Calculated properties

TASK predicts that V_Si near the SiO2/Si0.5Ge0.5(001) interface (Si0.5Ge0.5 strain-relaxed) (0.8 Å into the Si0.5Ge0.5 from interface 2, at a site bonded to 1 Ge + 2 O + 1 Si) (remark: one site in one model; shallow levels aren't counted; the defect moves or rebonds away from this site) has a lowest-energy charge state with the Fermi level at the Si0.5Ge0.5 valence band edge of 0.00 e and an equilibrium charge state with E_F at the conduction band edge of Si0.5Ge0.5 of -2 e.